Relaxed structures from a DFT study of B on Si's site at the C core of the Frank partial of vacancy type in SiC (P63mc)

They can include metastable forms and reference structures, such as a clean host or a free molecule. Learned potentials proposed many of the starting structures, and made any amorphous part.

The defect in the dipole's cell (BC360Si359, charge -1), relaxed in r2SCAN:
720
Lattice="15.9459 -19.0004 0.0069 16.0182 19.0004 0.1043 0 0 12.3107" pbc="T T T"
Si 19.473 -8.435 0.048
C 14.195 -6.486 0.05
C 21.252 -8.998 0.051
C 19.48 -6.547 0.072
Si 15.979 -5.924 0.067
Si 21.235 -5.868 0.075
C 16.027 -4.054 0.103
C 21.251 -4.001 0.095
C 10.712 -3.707 0.065
Si 17.789 -3.433 0.11
Si 12.548 -3.325 0.101
C 17.866 -1.562 0.15
C 8.991 2.866 0.115
Si 10.762 3.693 0.123
Si 21.246 3.991 0.147
C 10.698 5.575 0.107
Si 7.121 5.741 0.066
C 16.01 5.927 0.124
C 21.276 5.852 0.106
Si 12.457 6.357 0.115
Si 17.767 6.569 0.115
C 7.126 7.651 0.064
C 12.469 8.243 0.096
C 17.768 8.463 0.091
Si 10.661 8.67 0.085
Si 15.989 9.072 0.09
C 10.663 10.556 0.065
C 12.694 -1.508 0.186
Si 16.121 -0.927 0.158
Si 21.354 -0.914 0.151
Si 11.002 -0.819 0.211
C 16.101 0.934 0.186
C 11.1 0.962 0.189
Si 14.341 1.548 0.18
Si 19.532 1.551 0.222
C 14.293 3.41 0.165
C 19.492 3.422 0.157
Si 16.023 4.051 0.153
C 21.272 0.916 0.305
Si 9.279 1.04 0.37
Si 6.372 0.235 1.22
C 4.497 -0.355 1.344
C 25.255 0.46 1.345
C 8.006 -3.308 1.406
C 2.629 -2.9 1.443
Si 4.461 -2.302 1.416
Si 0.79 0.323 1.423
C 16.782 -16.753 1.468
C 18.617 -14.201 1.519
C 13.232 -14.037 1.499
Si 15.031 -13.488 1.512
Si 20.408 -13.52 1.547
C 15.041 -11.569 1.542
C 9.73 -11.096 1.518
Si 13.285 -10.82 1.535
C 7.946 -8.383 1.501
Si 11.513 -8.142 1.538
C 6.168 -5.669 1.476
Si 7.975 -5.213 1.461
Si 24.226 -1.105 1.538
C 30.891 -0.307 1.535
Si 27.183 0.531 1.477
C 6.351 2.285 1.478
Si 2.666 2.877 1.468
C 20.4 -11.589 1.574
Si 18.608 -10.997 1.561
C 18.597 -9.096 1.581
C 13.265 -8.929 1.554
C 23.926 -8.753 1.6
Si 16.829 -8.455 1.576
Si 22.119 -8.31 1.595
C 16.842 -6.566 1.603
C 22.118 -6.44 1.61
C 11.519 -6.262 1.556
Si 18.608 -5.935 1.613
Si 13.338 -5.826 1.591
Si 23.865 -5.715 1.6
C 18.644 -4.063 1.642
C 13.397 -3.98 1.638
C 23.843 -3.893 1.597
Si 15.18 -3.413 1.649
Si 20.393 -3.404 1.642
Si 9.828 -2.99 1.599
Si 25.496 -2.979 1.592
C 29.109 -2.935 1.565
C 27.364 2.521 1.561
Si 29.186 3.026 1.574
Si 8.048 3.3 1.627
Si 23.875 3.801 1.577
C 8.03 5.213 1.616
C 23.932 5.648 1.588
Si 25.753 6.006 1.601
Si 9.786 6.075 1.636
Si 20.413 6.509 1.643
C 9.799 7.968 1.624
Si 7.985 8.365 1.604
C 15.124 8.42 1.634
C 20.418 8.393 1.621
Si 23.994 8.728 1.608
Si 13.328 8.933 1.629
Si 18.654 9.077 1.625
C 13.319 10.836 1.607
C 18.642 10.977 1.606
Si 11.51 11.291 1.601
Si 22.204 11.421 1.601
Si 16.858 11.632 1.603
C 11.496 13.21 1.588
C 16.842 13.555 1.582
Si 13.217 14.084 1.58
Si 18.64 14.175 1.575
Si 14.971 16.753 1.553
C 15.277 -1.552 1.699
C 20.487 -1.544 1.683
Si 13.547 -0.909 1.72
Si 18.724 -0.936 1.692
C 18.686 0.929 1.749
Si 16.941 1.562 1.724
C 11.683 3.319 1.704
C 16.894 3.439 1.695
C 22.091 3.36 1.69
Si 13.408 3.982 1.693
Si 18.637 4.054 1.69
C 13.373 5.838 1.663
C 18.64 5.932 1.658
Si 15.123 6.531 1.657
C 9.967 -1.159 1.788
C 13.569 0.926 1.756
Si 11.826 1.501 1.756
Si 22.162 1.515 1.882
C 8.779 -0.056 2.038
C 7.289 -0.554 2.613
Si 24.475 1.275 2.831
Si 7.188 -2.501 2.899
Si 3.571 0.305 2.915
C 14.039 -16.692 3.003
Si 15.873 -16.098 3.012
C 15.912 -14.172 3.046
Si 12.381 -13.296 3.043
Si 8.848 -7.843 3.04
C 8.834 -5.944 3.018
Si 5.316 -4.942 3.006
C 5.35 -2.999 2.966
C 1.719 -0.325 2.952
C 28.057 -0.27 3.039
C 3.587 2.237 2.998
Si 5.409 2.906 3.025
Si 17.713 -13.556 3.061
C 17.716 -11.637 3.093
C 12.383 -11.382 3.07
Si 15.942 -10.968 3.086
Si 21.266 -10.888 3.121
Si 10.637 -10.565 3.06
C 15.935 -9.073 3.108
C 21.252 -8.998 3.129
C 10.6 -8.675 3.07
Si 14.177 -8.363 3.1
Si 19.473 -8.435 3.126
Si 24.799 -8.047 3.14
C 14.195 -6.486 3.128
C 19.48 -6.547 3.149
C 24.799 -6.174 3.138
Si 15.98 -5.927 3.146
Si 10.662 -5.562 3.093
Si 26.521 -5.273 3.134
C 10.71 -3.7 3.142
Si 22.988 -3.318 3.135
C 26.492 -3.341 3.128
Si 28.157 -2.336 3.099
C 23.152 -1.422 3.11
Si 29.959 0.355 3.071
C 24.697 3.093 3.094
Si 26.542 3.326 3.111
C 5.383 4.87 3.079
C 26.6 5.248 3.135
Si 7.122 5.741 3.142
Si 23.073 6.332 3.139
C 7.127 7.651 3.142
C 23.077 8.207 3.145
C 10.663 10.557 3.142
C 21.305 10.85 3.143
C 15.974 10.98 3.146
Si 14.174 11.548 3.141
Si 19.539 11.589 3.14
C 14.147 13.491 3.122
C 19.53 13.509 3.118
Si 15.929 14.186 3.117
C 15.903 16.116 3.095
Si 17.729 16.751 3.083
Si 21.235 -5.867 3.152
C 16.03 -4.058 3.183
C 21.251 -4.001 3.172
Si 17.791 -3.436 3.188
Si 12.549 -3.329 3.181
C 17.871 -1.564 3.229
Si 16.129 -0.933 3.238
Si 21.354 -0.914 3.228
C 8.991 2.866 3.197
C 14.294 3.41 3.241
C 19.491 3.422 3.234
Si 10.741 3.736 3.226
Si 21.246 3.991 3.225
Si 16.029 4.054 3.23
C 10.691 5.599 3.193
C 16.011 5.929 3.201
C 21.275 5.852 3.184
Si 12.458 6.367 3.195
Si 17.768 6.57 3.193
C 12.469 8.249 3.174
C 17.769 8.464 3.169
Si 10.66 8.671 3.162
Si 21.321 8.959 3.155
Si 15.99 9.075 3.168
C 12.694 -1.508 3.265
Si 10.985 -0.859 3.307
C 16.122 0.931 3.271
Si 14.382 1.55 3.281
Si 19.531 1.551 3.299
C 11.051 0.927 3.359
C 21.271 0.916 3.381
Si 9.233 1.028 3.47
Si 6.365 0.235 4.301
C 4.496 -0.355 4.422
C 25.255 0.46 4.423
C 16.782 -16.753 4.545
Si 7.973 -5.215 4.54
C 8.002 -3.311 4.485
C 2.629 -2.9 4.521
Si 4.461 -2.302 4.494
Si 0.79 0.323 4.501
Si 2.666 2.877 4.545
C 18.617 -14.201 4.597
C 13.232 -14.037 4.577
Si 15.031 -13.487 4.589
Si 20.409 -13.52 4.625
C 15.041 -11.569 4.619
C 9.73 -11.096 4.595
Si 18.608 -10.997 4.639
Si 13.285 -10.82 4.613
C 13.265 -8.928 4.632
C 7.946 -8.383 4.578
Si 11.513 -8.141 4.616
C 11.519 -6.26 4.634
C 6.167 -5.67 4.553
C 29.109 -2.935 4.643
Si 24.225 -1.105 4.616
C 30.891 -0.307 4.613
Si 27.183 0.531 4.555
C 6.351 2.286 4.557
C 27.364 2.521 4.639
Si 14.972 16.753 4.631
C 20.401 -11.589 4.651
C 18.597 -9.096 4.658
C 23.924 -8.751 4.678
Si 16.829 -8.455 4.654
Si 22.118 -8.309 4.673
C 16.843 -6.567 4.682
C 22.117 -6.439 4.688
Si 18.608 -5.936 4.692
Si 13.339 -5.827 4.669
Si 23.865 -5.714 4.678
C 18.645 -4.064 4.721
C 13.398 -3.98 4.716
C 23.842 -3.893 4.675
Si 15.181 -3.414 4.728
Si 20.394 -3.405 4.72
Si 9.823 -3 4.687
Si 25.495 -2.979 4.669
Si 29.186 3.026 4.651
Si 8.045 3.305 4.71
Si 23.875 3.801 4.655
C 8.03 5.216 4.696
C 23.932 5.648 4.666
C 13.372 5.839 4.741
C 18.641 5.932 4.736
Si 25.753 6.006 4.678
Si 9.78 6.089 4.724
Si 15.124 6.533 4.736
Si 20.413 6.51 4.721
C 9.797 7.976 4.706
Si 7.983 8.368 4.683
C 15.124 8.421 4.712
C 20.418 8.393 4.699
Si 23.994 8.728 4.686
Si 13.328 8.935 4.708
Si 18.655 9.078 4.703
C 13.319 10.838 4.685
C 18.642 10.977 4.683
Si 11.51 11.291 4.679
Si 22.203 11.421 4.679
Si 16.858 11.632 4.681
C 11.495 13.21 4.666
C 16.842 13.556 4.66
Si 13.217 14.084 4.658
Si 18.64 14.175 4.653
C 15.278 -1.552 4.777
C 20.489 -1.544 4.762
Si 13.549 -0.912 4.803
Si 18.728 -0.936 4.772
C 13.569 0.928 4.835
C 18.693 0.928 4.83
Si 16.952 1.562 4.81
C 11.681 3.321 4.783
C 16.896 3.439 4.774
C 22.091 3.36 4.768
Si 13.41 3.985 4.775
Si 18.638 4.055 4.769
C 9.956 -1.171 4.884
Si 11.828 1.507 4.886
Si 22.161 1.514 4.96
C 8.771 -0.061 5.128
C 7.287 -0.554 5.693
Si 24.475 1.275 5.909
C 5.349 -3 6.045
Si 7.187 -2.502 5.979
C 1.719 -0.324 6.03
Si 3.572 0.306 5.994
C 14.039 -16.692 6.081
Si 15.873 -16.098 6.09
C 15.912 -14.172 6.124
Si 17.713 -13.556 6.139
Si 12.381 -13.296 6.121
C 12.383 -11.382 6.147
Si 10.637 -10.565 6.137
C 10.6 -8.675 6.148
Si 8.848 -7.842 6.118
C 8.834 -5.944 6.096
Si 5.316 -4.942 6.084
C 28.057 -0.27 6.116
Si 29.959 0.355 6.149
C 3.587 2.237 6.076
Si 5.409 2.907 6.104
C 17.716 -11.637 6.17
Si 15.942 -10.968 6.164
Si 21.265 -10.888 6.199
C 15.935 -9.073 6.186
C 21.252 -8.998 6.207
Si 14.177 -8.363 6.178
Si 19.473 -8.435 6.204
Si 24.799 -8.046 6.218
C 14.195 -6.486 6.206
C 19.48 -6.547 6.228
C 24.799 -6.173 6.216
Si 15.98 -5.927 6.224
Si 21.235 -5.867 6.23
Si 10.662 -5.563 6.173
Si 26.521 -5.273 6.212
C 10.711 -3.701 6.225
Si 22.989 -3.319 6.214
C 26.492 -3.341 6.205
Si 28.157 -2.336 6.177
C 23.153 -1.422 6.188
C 24.696 3.093 6.172
Si 26.542 3.326 6.188
C 5.383 4.871 6.157
C 26.6 5.248 6.212
Si 7.121 5.742 6.223
Si 23.073 6.332 6.217
C 7.127 7.651 6.22
C 23.077 8.207 6.223
C 17.769 8.464 6.246
Si 10.66 8.672 6.243
Si 21.321 8.959 6.234
Si 15.99 9.075 6.246
C 10.663 10.557 6.221
C 21.305 10.85 6.221
C 15.974 10.98 6.224
Si 14.174 11.548 6.22
Si 19.539 11.589 6.218
C 14.147 13.492 6.2
C 19.53 13.509 6.196
Si 15.929 14.187 6.195
C 15.903 16.117 6.172
Si 17.729 16.751 6.161
C 16.029 -4.058 6.261
C 21.251 -4.001 6.25
Si 17.792 -3.436 6.266
Si 12.55 -3.33 6.26
C 17.872 -1.564 6.307
C 12.695 -1.508 6.344
Si 16.129 -0.933 6.319
Si 21.355 -0.914 6.307
C 8.991 2.865 6.276
C 14.294 3.41 6.318
C 19.492 3.422 6.313
Si 10.741 3.737 6.315
Si 21.246 3.991 6.303
Si 16.029 4.054 6.31
C 10.69 5.6 6.273
C 16.011 5.929 6.279
C 21.276 5.852 6.262
Si 12.458 6.368 6.276
Si 17.769 6.57 6.271
C 12.468 8.249 6.252
Si 10.986 -0.86 6.398
C 16.123 0.931 6.35
Si 14.382 1.549 6.369
Si 19.532 1.551 6.381
C 11.051 0.926 6.468
C 21.272 0.916 6.461
Si 9.233 1.027 6.564
Si 6.368 0.236 7.383
C 4.498 -0.356 7.501
C 25.255 0.46 7.5
C 16.782 -16.753 7.623
C 6.168 -5.668 7.631
Si 7.975 -5.213 7.618
C 8.006 -3.306 7.563
C 2.629 -2.9 7.598
Si 4.461 -2.302 7.573
Si 0.79 0.323 7.579
Si 27.183 0.531 7.633
C 6.35 2.285 7.634
Si 2.666 2.877 7.623
C 18.617 -14.201 7.674
C 13.232 -14.037 7.654
Si 15.031 -13.488 7.667
Si 20.408 -13.52 7.703
C 15.041 -11.569 7.697
C 20.4 -11.589 7.729
C 9.73 -11.096 7.673
Si 18.608 -10.997 7.717
Si 13.285 -10.82 7.691
C 18.597 -9.096 7.736
C 13.265 -8.929 7.71
Si 16.829 -8.455 7.733
C 7.946 -8.383 7.656
Si 11.514 -8.142 7.693
C 11.519 -6.263 7.711
Si 13.338 -5.826 7.748
Si 25.496 -2.979 7.747
C 29.109 -2.935 7.721
Si 24.226 -1.105 7.694
C 30.891 -0.307 7.691
C 27.364 2.521 7.716
Si 29.186 3.026 7.729
Si 23.875 3.801 7.732
C 23.932 5.648 7.743
C 11.495 13.21 7.744
C 16.842 13.555 7.737
Si 13.217 14.084 7.735
Si 18.64 14.175 7.731
Si 14.971 16.754 7.708
C 23.925 -8.753 7.756
Si 22.119 -8.309 7.751
C 16.843 -6.566 7.76
C 22.117 -6.44 7.766
Si 18.608 -5.935 7.77
Si 23.865 -5.715 7.756
C 18.644 -4.063 7.799
C 13.397 -3.98 7.795
C 23.843 -3.893 7.753
Si 15.18 -3.413 7.806
Si 20.393 -3.404 7.798
Si 9.827 -2.993 7.774
C 20.487 -1.544 7.84
Si 8.047 3.303 7.793
C 22.091 3.36 7.846
Si 18.637 4.054 7.847
C 8.03 5.215 7.774
C 13.372 5.838 7.818
C 18.641 5.932 7.814
Si 25.753 6.006 7.756
Si 9.784 6.079 7.81
Si 15.123 6.531 7.815
Si 20.413 6.509 7.799
C 9.799 7.97 7.787
Si 7.985 8.366 7.762
C 15.124 8.42 7.789
C 20.418 8.393 7.777
Si 23.994 8.728 7.763
Si 13.328 8.933 7.788
Si 18.654 9.077 7.781
C 13.319 10.837 7.763
C 18.642 10.977 7.761
Si 11.51 11.292 7.757
Si 22.204 11.422 7.757
Si 16.858 11.632 7.759
C 15.277 -1.552 7.854
Si 13.548 -0.909 7.885
Si 18.725 -0.936 7.852
C 13.568 0.927 7.914
C 18.688 0.929 7.91
Si 16.943 1.562 7.895
C 11.683 3.318 7.861
C 16.895 3.439 7.852
Si 13.409 3.982 7.856
C 9.969 -1.163 7.977
Si 11.826 1.502 8.013
Si 22.162 1.515 8.039
C 8.784 -0.049 8.221
C 7.296 -0.547 8.774
Si 24.476 1.275 8.986
C 5.35 -2.998 9.122
Si 7.189 -2.499 9.058
C 1.718 -0.325 9.108
Si 3.571 0.306 9.073
C 14.039 -16.692 9.158
Si 15.873 -16.098 9.168
C 15.912 -14.173 9.201
Si 17.713 -13.556 9.217
Si 12.381 -13.296 9.198
C 17.716 -11.637 9.248
C 12.383 -11.383 9.225
Si 15.942 -10.968 9.242
Si 10.637 -10.565 9.215
C 10.6 -8.675 9.225
Si 8.847 -7.843 9.195
C 8.833 -5.946 9.174
Si 5.316 -4.941 9.162
C 28.057 -0.27 9.194
Si 29.959 0.355 9.227
C 3.586 2.237 9.154
Si 5.408 2.906 9.182
C 24.697 3.093 9.249
C 5.382 4.871 9.234
Si 17.729 16.751 9.239
Si 21.265 -10.888 9.277
C 15.935 -9.073 9.264
C 21.252 -8.998 9.285
Si 14.178 -8.363 9.256
Si 19.473 -8.435 9.282
Si 24.799 -8.047 9.296
C 14.195 -6.486 9.283
C 19.48 -6.547 9.305
C 24.8 -6.174 9.293
Si 15.979 -5.924 9.303
Si 21.235 -5.867 9.308
Si 10.662 -5.565 9.25
Si 26.521 -5.273 9.289
C 16.027 -4.054 9.341
C 21.251 -4.001 9.328
C 10.711 -3.707 9.302
Si 17.789 -3.434 9.345
Si 12.547 -3.326 9.34
Si 22.989 -3.319 9.291
C 26.492 -3.341 9.283
Si 28.157 -2.336 9.255
C 23.153 -1.422 9.265
Si 26.542 3.326 9.266
C 26.6 5.248 9.29
Si 7.121 5.742 9.3
C 21.276 5.852 9.34
Si 23.073 6.332 9.294
Si 17.767 6.569 9.349
C 7.126 7.651 9.297
C 12.469 8.244 9.331
C 23.077 8.207 9.301
C 17.768 8.463 9.324
Si 10.661 8.67 9.321
Si 21.321 8.959 9.311
Si 15.989 9.073 9.325
C 10.663 10.556 9.298
C 21.305 10.85 9.298
C 15.974 10.979 9.302
Si 14.174 11.547 9.298
Si 19.539 11.589 9.296
C 14.147 13.491 9.277
C 19.531 13.509 9.274
Si 15.929 14.186 9.273
C 15.903 16.117 9.25
C 17.867 -1.562 9.385
C 12.693 -1.508 9.423
Si 16.122 -0.928 9.399
Si 21.354 -0.914 9.385
C 16.106 0.934 9.434
C 8.991 2.865 9.354
C 14.294 3.409 9.394
C 19.492 3.422 9.39
Si 10.757 3.704 9.415
Si 21.246 3.991 9.38
Si 16.024 4.051 9.388
C 10.697 5.581 9.357
C 16.01 5.927 9.357
Si 12.457 6.358 9.357
Si 11 -0.823 9.494
C 21.272 0.916 9.538
Si 14.349 1.547 9.468
Si 19.532 1.551 9.458
C 11.098 0.962 9.637
Si 9.274 1.039 9.66
Si 6.371 0.236 10.456
C 8.002 -3.314 10.639
Si 4.461 -2.301 10.65
C 4.497 -0.355 10.577
C 25.255 0.46 10.578
C 16.781 -16.753 10.701
C 13.232 -14.037 10.732
Si 15.031 -13.488 10.745
C 7.946 -8.383 10.734
C 6.166 -5.671 10.709
Si 7.973 -5.216 10.695
C 2.629 -2.9 10.676
Si 0.79 0.323 10.656
Si 27.183 0.531 10.71
C 6.349 2.286 10.712
Si 2.666 2.877 10.701
C 18.617 -14.201 10.752
Si 20.408 -13.52 10.78
C 15.041 -11.569 10.775
C 20.4 -11.589 10.807
C 9.73 -11.097 10.75
Si 18.608 -10.997 10.794
Si 13.285 -10.82 10.768
C 18.597 -9.096 10.814
C 13.265 -8.929 10.787
C 23.925 -8.752 10.833
Si 16.829 -8.455 10.81
Si 22.119 -8.31 10.829
Si 11.514 -8.143 10.771
C 16.843 -6.566 10.837
C 22.117 -6.44 10.843
C 11.519 -6.264 10.789
Si 18.608 -5.935 10.847
Si 13.338 -5.826 10.824
Si 23.865 -5.715 10.833
C 23.843 -3.893 10.831
Si 9.824 -2.999 10.842
Si 25.496 -2.979 10.825
C 29.109 -2.935 10.798
Si 24.226 -1.105 10.772
C 30.891 -0.307 10.769
C 27.364 2.521 10.794
Si 29.186 3.026 10.807
Si 23.875 3.801 10.81
C 23.932 5.648 10.821
Si 25.753 6.006 10.834
Si 7.984 8.366 10.838
Si 23.994 8.728 10.841
C 13.319 10.836 10.84
C 18.642 10.977 10.839
Si 11.511 11.291 10.834
Si 22.203 11.421 10.835
Si 16.858 11.632 10.836
C 11.496 13.21 10.822
C 16.842 13.555 10.815
Si 13.217 14.084 10.813
Si 18.64 14.175 10.808
Si 14.971 16.753 10.786
C 18.644 -4.063 10.876
C 13.395 -3.981 10.871
Si 15.171 -3.402 10.883
Si 20.393 -3.404 10.875
C 15.26 -1.536 10.932
C 20.487 -1.544 10.917
Si 18.725 -0.935 10.928
C 11.694 3.192 10.937
Si 8.046 3.304 10.864
C 16.894 3.439 10.929
C 22.091 3.36 10.923
Si 13.382 3.944 10.93
Si 18.636 4.054 10.924
C 8.028 5.217 10.851
C 13.366 5.817 10.896
C 18.641 5.932 10.891
Si 9.784 6.079 10.88
Si 15.116 6.521 10.891
Si 20.413 6.509 10.876
C 9.798 7.971 10.861
C 15.121 8.414 10.867
C 20.418 8.393 10.854
Si 13.328 8.931 10.864
Si 18.654 9.077 10.858
C 9.95 -1.179 11.038
Si 13.525 -0.864 10.959
C 18.689 0.929 10.985
C 13.449 0.973 10.987
B 11.839 1.521 11.015
Si 16.944 1.561 10.966
Si 22.162 1.515 11.116
C 8.766 -0.068 11.286
C 7.287 -0.556 11.848
Si 7.186 -2.502 12.132
Si 3.572 0.305 12.149
Si 24.475 1.275 12.064
C 14.039 -16.692 12.236
Si 15.873 -16.098 12.245
Si 5.315 -4.942 12.239
C 5.348 -3 12.2
C 1.719 -0.325 12.186
C 3.586 2.237 12.232
C 15.912 -14.173 12.279
Si 17.713 -13.556 12.294
Si 12.381 -13.296 12.276
C 17.716 -11.637 12.326
C 12.383 -11.383 12.303
Si 15.942 -10.968 12.319
Si 10.637 -10.565 12.293
C 15.935 -9.073 12.341
C 10.6 -8.675 12.303
Si 14.177 -8.363 12.333
Si 8.847 -7.843 12.273
C 8.833 -5.946 12.251
Si 10.662 -5.564 12.327
Si 28.157 -2.336 12.332
C 23.152 -1.422 12.343
C 28.057 -0.27 12.272
Si 29.959 0.355 12.304
Si 5.409 2.906 12.259
C 24.697 3.093 12.327
Si 26.542 3.326 12.344
C 5.382 4.87 12.312
Si 15.929 14.186 12.35
C 15.903 16.116 12.328
Si 17.729 16.751 12.316
Si 21.265 -10.888 12.354
Si 24.799 -8.047 12.373
C 24.8 -6.174 12.371
Si 26.521 -5.273 12.367
Si 22.989 -3.319 12.369
C 26.492 -3.341 12.361
C 26.6 5.248 12.368
Si 23.073 6.332 12.372
C 23.077 8.207 12.378
Si 21.321 8.959 12.389
C 21.305 10.85 12.376
C 15.974 10.979 12.379
Si 14.174 11.547 12.375
Si 19.539 11.589 12.374
C 14.147 13.491 12.355
C 19.53 13.509 12.352
